{"compound": "Ru(0001) + 1/4 ML O (hcp hollows, 2×2)", "system": "band of the symmetric C-H stretch of CH2 bonded to C and Zn (mixed with the C-H stretch of CH3 bonded to C; one mode per cell) at the reacting site after the step ZnEt2 → ZnEt* + Et*, 1.0 nm² per periodic cell", "method": "rev-vdW-DF2", "remark": "such values missed their lab check in r2SCAN+rVV10; the product may have lower forms", "harmonic frequency [1/cm]": 2938}
{"compound": "bare silicon (001) surface with a 2×1 reconstruction", "system": "band of the rock of GeH2 bonded to Ge (mixed with the wag of H bonded to Ge and Si; rock of GeH2 bonded to two Ge; one mode per cell) at the reacting site after the step Ge2H6(g) → Ge2H5* + H* (at the two atoms of one dimer (bare Si and bare Ge)), 2.4 nm² per periodic cell", "method": "rev-vdW-DF2", "remark": "the product may have lower forms", "harmonic frequency [1/cm]": 412}
{"compound": "α-cristobalite SiO2(101) surface with 4.9 single silanol groups per nm²", "system": "band of the O-C stretch of CH2 bonded to C and O (mixed with the skeletal bend at CH2 bonded to C and O; rock of CH2 bonded to C and O; the lower in wavenumber of 2 such; one mode per cell) at the reacting site after the step O-HfCl3* + glycol → O-HfCl2(OCH2CH2OH)* + HCl (earlier: HfCl4 binds at O-H and loses Cl as HCl), 1.6 nm² per periodic cell", "method": "rev-vdW-DF2", "remark": "such values missed their lab check in r2SCAN+rVV10; the product may have lower forms", "harmonic frequency [1/cm]": 994}
{"compound": "adsorbate-free Mo(110)", "system": "band of the bend of CH bonded to two C and two Mo (mixed with the bend of CH bonded to two C and Mo; the 4th highest in wavenumber of 5 such; 2 modes per cell) at the reacting site after the step C5H5* → C5H4* + H* (earlier: Cp is adsorbed alone), 1.1 nm² per periodic cell", "method": "PBEsol", "remark": "such values missed their lab check in r2SCAN+rVV10; the product may have lower forms", "intensity-weighted centroid of the harmonic frequencies [1/cm]": 854}
{"compound": "hydroxylated α-Al2O3(0001) (15.3 bridging OH/nm²)", "system": "band of the symmetric C-H stretch of CH3 bonded to Si (2 modes per cell) at the reacting site after the step O-H* + O-SiMe2(NMe2)* → (O)2SiMe2* + HNMe2 (earlier: SiMe2(NMe2)2 binds at O-H and loses NMe2 as HNMe2), 1.4 nm² per periodic cell", "method": "rev-vdW-DF2", "remark": "such values missed their lab check in r2SCAN+rVV10; the product may have lower forms", "intensity-weighted centroid of the harmonic frequencies [1/cm]": 2932}
{"compound": "adsorbate-free Ir(111)", "system": "band of the rock of CH3 bonded to Si (the 3rd highest in wavenumber of 3 such; one mode per cell) at the reacting site before the step Cl* + SiMe3* → SiMe3Cl (earlier: SiMe3Cl dissociates at its bond to Cl), 1.0 nm² per periodic cell", "method": "rev-vdW-DF2", "remark": "such values missed their lab check in r2SCAN+rVV10", "harmonic frequency [1/cm]": 651}
{"compound": "4H-silicon carbide", "system": "complex formed by substitutional Sc on the Si site and C on the Si site, 4H polytype, charge -1, C1 symmetry, local vibrational mode: the 5th highest of 5, mostly of atoms other than the defect's C, in a phonon gap", "method": "r2SCAN", "remark": "its lab check passed, but had no case like this", "harmonic vibrational frequency [1/cm]": 652, "harmonic frequency with ¹³C substituted for ¹²C at the defect C atom [1/cm]": 651}
{"compound": "HZO", "space_group": "Pc", "system": "complex formed by a vacancy on the O sublattice and substitutional Si on the Hf site, polar orthorhombic phase, Hf and Zr in alternate (001) planes, charge +2, at a 3-fold site of O, C1 symmetry, local vibrational mode: the highest of 2, mainly a stretch of O-Si", "method": "RPBE at r2SCAN's lattice", "remark": "its lab check passed, but had no case like this", "harmonic vibrational frequency [1/cm]": 818}
{"compound": "zinc-blende GaAs", "space_group": "F-43m", "system": "Mg on Ga's site next to S on As's site, charge 0, C3v symmetry, local vibrational mode: the highest of 2, shared by the defect's Mg and S", "method": "RPBE at r2SCAN's lattice", "harmonic wavenumber for a supercell of 64 lattice sites with single-k-point sampling [1/cm]": 342}
{"compound": "wurtzite zinc(II) oxide", "system": "complex formed by substitutional S on the O site and substitutional Na on the Zn site, charge +3, C1 but nearly Cs symmetry, local vibrational mode: the highest of 6 found about its light atoms", "method": "PBEsol at r2SCAN's lattice", "remark": "its lab check passed, but had no case like this; further local modes may be missing", "harmonic vibrational frequency [1/cm]": 755}
{"compound": "uncovered hexagonal La2O3(0001)", "system": "band of the antisymmetric deformation of CH3 bonded to N (mixed with the umbrella of CH3 bonded to N; 4 modes per cell) at the reacting site after the step SiMe3(NMe2) → SiMe3* + NMe2*, 1.2 nm² per periodic cell", "method": "r2SCAN+rVV10", "remark": "such values missed their lab check in r2SCAN+rVV10; the product may have lower forms", "intensity-weighted centroid of the harmonic frequencies [1/cm]": 1481, "harmonic frequency with H replaced by D [1/cm]": 1066}
{"compound": "alpha-gallium(III) nitride", "system": "complex formed by substitutional Mn on the Ga site and substitutional B on the Ga site, charge +1, C1 symmetry, local vibrational mode: the 6th highest of 10, mostly of atoms other than the defect's B, in a phonon gap", "method": "r2SCAN", "remark": "its lab check passed, but had no case like this", "harmonic vibrational frequency [1/cm]": 505}
{"compound": "β-Si3N4(0001) with 6.0 NH2 and 6.0 NH per nm²", "system": "band of the antisymmetric Si-N stretch of N bonded to two C and Si (mixed with the symmetric N-C stretch of CH3 bonded to N; one mode per cell) at the reacting site after the step N-H* + SiMe2(NMe2)2 → N-SiMe(NMe2)2* + CH4, 1.5 nm² cell", "method": "PBEsol", "remark": "such values missed their lab check in r2SCAN+rVV10; the product may have lower forms", "harmonic frequency [1/cm]": 651}
{"compound": "clean MgO(100) slab", "system": "gain peak (mostly the umbrella of CH3 bonded to N) in the infrared difference spectrum (after less before, reacting groups only, field normal to the surface, 20 cm-1 line width) of the step SiMe3(NMe2) → SiMe3* + NMe2*, 1.4 nm² per periodic cell", "method": "r2SCAN+rVV10", "remark": "such values missed their lab check in r2SCAN+rVV10; the product may have lower forms", "harmonic frequency [1/cm]": 1429}
{"compound": "cubic Y2O3", "space_group": "Ia-3", "system": "N on O's site next to a vacancy of Y, charge +4, C1 symmetry, local vibrational mode: the 5th highest of 6, mostly of atoms other than the defect's N", "method": "r2SCAN", "remark": "its lab check passed, but had no case like this", "harmonic vibrational frequency [1/cm]": 729, "harmonic vibrational frequency with the defect's ¹⁴N replaced by ¹⁵N [1/cm]": 727}
{"compound": "ferroelectric orthorhombic hafnium dioxide", "system": "complex formed by substitutional Ta on the Hf site and substitutional C on the O site, charge +3, at a 3-fold site of O, C1 symmetry, local vibrational mode: the only one", "method": "HSE06 at r2SCAN's lattice", "remark": "its lab check passed, but had no case like this", "harmonic vibrational frequency [1/cm]": 1001}